First-principles data

crystal	space group	system	method	result
Mo3CP2	R32, rhombohedral	-	PET-OMAD-S (machine-learned potential)	bulk modulus B0 255 GPa
CsRb3Se2	P-4m2	-	DFT (LDA)	directionally averaged hole effective mass (harmonic mean) 1.776 m_0
rhodium bromide RhBr3	C2/m, monoclinic	under 4 GPa pressure	rVV10	calculated minimum direct band gap 0.925 eV
Ca-Pd-Cu-Zn compound CaPdCuZn	R3m, rhombohedral	-	PET-MAD-S 1.6 (machine-learned potential)	formation energy -0.43 eV per atom
BaMgBiBr	R-3m	-	PET-OMAD-S (machine-learned potential)	lowest zone-center optical phonon frequency (negative if imaginary) 35.67 cm⁻¹
Sr2Ca2MgCdAs2Sb2	Cm, monoclinic	-	DFT (LDA)	atomic volume 27.5 Å³ per atom
Cs2SeS2	Cmc21	-	DFT-PBEsol	directionally averaged hole effective mass (harmonic mean) 2.261 m_0; Hill-averaged shear modulus GH 8.16 GPa; Young's modulus (Voigt–Reuss–Hill average) 20.49 GPa; Hill-averaged Poisson ratio 0.255; polycrystalline longitudinal sound velocity 2.465 km/s; shear sound speed (polycrystalline) 1.413 km/s
Ga4AsP3	P-43m, cubic	-	PET-OMAD-S (machine-learned potential)	atomic volume 20.7 Å³ per atom